crystal	case	theory	remark	result
pair of neutral Rb and Pd atoms in vacuum	lowest-energy state found, classical scattering from the repulsive branch, as a function of c.m. collision energy	scalar-relativistic MP2	not checked against measurements	momentum-transfer cross section (at 100 eV) 4.63 Å²; momentum-transfer cross section (at 300 eV) 3.03 Å²; momentum-transfer cross section (at 1000 eV) 1.72 Å²; momentum-transfer cross section (at 3000 eV) 0.898 Å²
HfO₂ (amorphous, 6.7 surface OH per nm²)	surface Hf atom (bonded to 6 O, and to O of the adsorbate; 3.0 Å below the adsorbate-free surface's top heavy atom) beside intact adsorbed MeOH, adsorbate coverage of 0.84 per nm²	r2SCAN ΔSCF on r2SCAN+rVV10 geometries	its lab check passed, but had no case like this; one small patch, and a learned potential made the glass; its calibration, in a metal, may not carry over; less sure for a transition metal in a compound	core-level Hf 4f7/2 binding energy (from the vacuum level of the adsorbate-free surface, calibrated to one measured line) 20.93 eV
reaction of adsorbed hfac with adsorbed HCOOH to give adsorbed Hhfac and adsorbed HCOO on Rh(211)	Hhfac: hexafluoroacetylacetone (enol), hfac: hexafluoroacetylacetonate	rev-vdW-DF2	-	O-H distance in the transition state (breaking bond) 1.59 Å; O-H distance in the transition state (forming bond) 1.02 Å; magnitude of the transition state's imaginary frequency (rigid slab) 26 cm-1; net Bader charge on the adsorbate in the transition state -1.13 e; zero-point correction to the forward barrier 0.01 eV
amorphous In-Ga-Zn oxide (In:Ga:Zn = 2:2:1)	Zn atom (bonded to 4 O; 2.73 Å from the defect) at interstitial H (charge +1; as a hydroxyl; nearest metals Zn at 2.5 Å, Zn at 2.7 Å, Ga at 2.8 Å, In at 2.8 Å and In at 2.9 Å)	LAK on r2SCAN geometries	such values missed their lab check; a learned potential made the glass	quadrupole coupling C_Q of ⁶⁷Zn 11.5 MHz
amorphous In-Zn-O with In:Zn = 1:3	Zn atom (bonded to 4 O; 3.96 Å from the defect) at an O vacancy holding one H (charge +1; as H on metal; the missing O was bonded to 1 In and 3 Zn; nearest metals Zn at 2.0 Å, Zn at 2.0 Å, In at 2.4 Å, Zn at 2.4 Å and Zn at 3.2 Å)	DFT-r2SCAN	such values missed their lab check; a learned potential made the glass	quadrupole coupling C_Q of ⁶⁷Zn 21.4 MHz; field-gradient asymmetry η 0.83
a free-standing (112) film of 3 cation layers cut from anatase (I41/amd) TiO2	bare	r2SCAN+rVV10	not checked against measurements	mean bond length in cation layer 1 (counted from the surface, mean of both faces) 1.856 Å; mean bond length in cation layer 2 (counted from the surface, mean of both faces) 1.933 Å
the gas-phase reaction MgCp2(NCMe) → MgCp2 + MeCN	NCMe: acetonitrile	PBE0-D3(BJ)	-	Mg-N distance to the leaving ligand in the reactant 2.195 Å; total Wiberg-Mayer bond order to the leaving ligand 0.16; relaxed force constant of the bond that breaks 44 N/m; Bader charge on the leaving ligand in the reactant -0.03 e; electronic dissociation energy to unrelaxed fragments 62 kJ/mol
an adlayer of NH3 on Ni(111)	0.85 nm² cell	rev-vdW-DF2	-	work function (4.7 per nm²) 2.63 eV; mean Bader charge per adsorbate (4.7 per nm²) 0.03 e; work function (5.9 per nm²) 2.52 eV; mean Bader charge per adsorbate (5.9 per nm²) -0.01 e
single Co adatom on Ru(0001) with 0.25 ML Si substituted into the top layer	-	DFT-PBEsol	the added element's arrangement is assumed	distance to the nearest Ru atom (at the easiest hop's saddle) 2.29 Å; height above the clean surface's outermost atom (at the easiest hop's saddle) 1.76 Å; Bader charge (at the easiest hop's saddle) 0.14 e; magnitude of its Hirshfeld spin moment (at the easiest hop's saddle) 1.92 μB
an adlayer of NH on Al-terminated θ-CuAl2(001)	1.46 nm² cell	optB88-vdW//rev-vdW-DF2	not checked against measurements; the surface itself rearranges; at best metastable in rev-vdW-DF2; lies above a mixture of thinner and denser layers in rev-vdW-DF2	mean formation energy per adsorbate (12.3 per nm², against NH3(g) and H2(g)) -1.09 eV
bilayer of GaSe-type In2SSe (Se-In-In-S from the bottom) on InSe in AbbA CaaC stacking	stacking order: bottom → top, anions: uppercase, in-plane lattices: strained to match	DFT (LDA)	not checked against measurements	valence band maximum relative to the vacuum above -6.027 eV; conduction band minimum relative to the vacuum above -4.918 eV
the intermediate in the aqueous oxidation of the Ga-As bond of Ga(OH)2(H2O)-AsH2 (a cluster model of GaAs) by H2O2	1 further explicit water, etchant at 1 mol/L, multistep oxidation; at this point: with the bond whole and no new group other than water on the metal after the oxidant has split	B3LYP-D4/C-PCM	-	Ga-As distance (bond to the leaving group) 2.529 Å